DFT results

## zinc-blende GaP (F-43m), interstitial O, charge -2, no free-carrier scattering
PBEsol (partly with r2SCAN force constants) + T-matrix and Boltzmann transport results
remark: the same calculation in r2SCAN missed its lab check on dopants that give free carriers; the defect's scattering is probably a little low
threshold defect concentration (10% decrease in lattice thermal conductivity κ_lat, 300 K): 2.9e+18 cm⁻³
threshold defect concentration (50% decrease in lattice thermal conductivity κ_lat, 300 K): 4.7e+19 cm⁻³

## low-density amorphous InGaZnO₄ (5.53 g/cm³), O atom (bonded to 1 In and 2 Ga; 3.73 Å from the defect) at interstitial H (charge -1; as a hydroxyl; nearest metals Zn at 2.5 Å, Zn at 2.5 Å, In at 2.6 Å, Ga at 2.7 Å and Ga at 2.9 Å)
r²SCAN results
remark: not checked against measurements; a learned potential made the glass; metals trap two of the electrons, and in HSE06 such forms are almost never as stable as charge +1; without the cell's charged background, about 0.2 eV higher per unit of positive charge; with the core hole its sign may differ
initial-state oxygen 1s core-electron binding energy minus its mean value in the film without defects: 0.18 eV
initial-state ΔBE(O 1s) vs. the same atom without the defect: -0.19 eV

## hexagonal ZnS (No. 186), (0001) I1 intrinsic stacking fault
PBEsol on r2SCAN geometries results
potential energy offset for electrons across the fault, cation-face side minus anion-face side: -0.008 eV

## gas-phase DEA reaction IrOCl₂ + e⁻ → IrOCl + Cl⁻
ωB97M-V//ωB97X-D3(BJ) results
remark: not checked against measurements
thermochemical threshold at 0 K: -0.61 eV

## *CH₃CH → *CH₃C + *H on the Co/Si-terminated CoSi₂(110) facet
r2SCAN+rVV10//rev-vdW-DF2 results
remark: the same calculation in rev-vdW-DF2 missed its lab check; a much lower path may exist
forward activation barrier from the adsorbed reactant: 1.41 eV

## *AlH₂I → *AlHI + *H on the Al/Rh-terminated RhAl(110) facet
rev-vdW-DF2 results
remark: this method missed its lab check; a bond is so stretched that an adsorbate may be little more than its pieces
forward activation barrier from the adsorbed reactant: 0.01 eV

## a-In–Ga–Zn–O with cation ratio In:Ga:Zn = 2:1:1, Zn atom (bonded to 4 O; to 5 O without the defect; 2.57 Å from the defect) at an O vacancy holding one H (charge -1; as H on metal; the missing O was bonded to 1 Ga and 2 Zn; nearest metals Zn at 1.6 Å, Ga at 1.6 Å, Zn at 2.2 Å, Zn at 2.6 Å and In at 3.3 Å)
HSE06 on r2SCAN geometries results
remark: such values missed their lab check; a learned potential made the glass; the structure isn't a minimum in HSE06; it may ionize in a larger cell; metals trap two of the electrons, and in HSE06 such forms are almost never as stable as charge +1
C_Q(⁶⁷Zn): -20.8 MHz

## initially bare bixbyite Y₂O₃(111) surface at an adsorbed HCl coverage of 1.5 nm⁻², reaction HCl(g) → HCl(surface, split or whole), 1.94 nm² slab cell
(RPA+rSE)@PBEsol//r2SCAN+rVV10 results
remark: not checked against measurements; rSE may overbind here
average reaction energy from zero to this coverage: -3.17 eV

## hydrogen-terminated Si(001)-2×1 surface, reaction BCl3(g) + H* → BCl2* + HCl(g) (exchange with a surface group; the two bonds swap partners) at a surface Ge atom next to Si, in-plane supercell area 2.36 nm²
rev-vdW-DF2//r2SCAN+rVV10 results
remark: not checked against measurements
pre-reaction adsorption energy, negative when bound: -0.25 eV
reaction energy after desorption of the gaseous product, relative to the separated reactants: 0.48 eV
reaction energy from separated reactants to adsorbed products, before desorption: 0.32 eV
desorption energy E_des (gaseous product): 0.16 eV

## cyclo[CCHCHCHCH](ads) on Ir(211)
r2SCAN+rVV10//rev-vdW-DF2 results
remark: the same calculation in rev-vdW-DF2 missed its lab check
formation energy ΔE_f with respect to gaseous CH₄ and H₂: 4.36 eV

## surface reaction HCN_ads → CN_ads + H_ads on single-crystal Ru(10-11)
optB88-vdW//rev-vdW-DF2 results
remark: not checked against measurements
reaction energy relative to isolated adsorbed species, without coadsorbate interactions: -0.28 eV

## the reaction Ti(CH3C(CH2)CH3)Cl3* → TiCl3* + CH3C(CH2)CH3* on Al-terminated γ-TiAl(110)
harmonic transition-state theory on rev-vdW-DF2 results
remark: this method missed its lab check on barriers
log10 k_f(200 °C) in s⁻¹: 9.2
log10 k_f(300 °C) in s⁻¹: 9.9
log10 k_f(400 °C) in s⁻¹: 10.5
log10 k_b (s⁻¹ per site, unit coverages) at 300 °C: 7.6

## reaction CH3* → CH2* + H* on Si-terminated ZrSi2(021) (axes c < a < b)
rev-vdW-DF2 results
breaking C-H bond distance at the TS: 1.79 Å
ν‡ (magnitude of the imaginary frequency, fixed slab): 892 cm⁻¹
Q_ads^TS (Bader, net): -1.19 e
zero-point vibrational energy correction to the forward reaction barrier: -0.16 eV

## Mg-doped tetragonal (P42/nmc) Hf₀.₅Zr₀.₅O₂ with Mg on 9.38% of cation sites and compensating vacancies on 4.69% of O sites, cell and ions relaxed to zero stress, single Zr₁₅Hf₁₄Mg₃O₆₁ SQS cell
LDA results
remark: the same calculation in r2SCAN+rVV10 missed its lab check
average clamped static dielectric constant: 31.7
smallest principal component of the clamped static dielectric tensor: 21.0
second-largest principal static permittivity at constant strain: 35.9
ε_max^S (static, largest principal value): 38.3

## Si(100)-(2×1) with two H atoms per dimer, one at each end, surface Si atom (bonded to 3 Si, and to Hf of the adsorbate; 0.2 Å above the adsorbate-free surface's top heavy atom) beside the adsorbed product of the step Si-H* + Hf(NEtMe)4 → Si-Hf(NEtMe)3* + HNEtMe, coverage 0.85 × 10¹⁴ cm⁻²
r2SCAN+rVV10 results
remark: the product may have lower forms
shortest Si–Si bond length: 2.37 Å
max. Si-Si bond distance: 2.43 Å
Si(surface)-Hf(adsorbate) bond distance: 2.80 Å

## aqueous-phase scission of the silicon–oxygen bond in Si(OH)₂F-OSiH₃ (a molecular model for SiO₂) by the OH⁻ ion, 1 further explicit water, etchant at 1 mol/L, associative path
LC-ωPBE-D3(BJ)/SMD//B3LYP-D4 results
remark: this method missed its lab check; with so few waters the separated reactants lie too high, so the etchant seems too reactive
free energy of the pre-reaction complex with respect to the isolated reactants at 25 °C: -38.9 kJ mol⁻¹
ΔG‡(TS1) vs. separated reactants (Si–O formation + H transfer, 25 °C): 11.1 kJ mol⁻¹
Gibbs free energy change for forming the intermediate adduct from the separated reactants at 25 °C: -52.4 kJ mol⁻¹
Gibbs free energy change ΔG on going from the separated reactants to the second TS (Si–O scission) at 25 °C: -11.8 kJ mol⁻¹
product-complex free energy at 25 °C, referenced to the free reactants: -36.5 kJ mol⁻¹